First-principles data

At the DFT-r2SCAN level, a Br atom occupying a F lattice site (Br_F) in alpha-aluminum fluoride shows a distance from the Br atom to its nearest neighbour, F (charge +3) of 2.04 Å, a displacement of the Br atom from the lattice site (charge +3) of 1.45 Å, a distance from the Br atom to its nearest neighbour, F (charge +2) of 2.05 Å, a displacement of the Br atom from the lattice site (charge +2) of 1.18 Å, a distance from the Br atom to its nearest neighbour, Al (charge +1) of 2.43 Å and a displacement of the Br atom from the lattice site (charge +1) of 0.84 Å.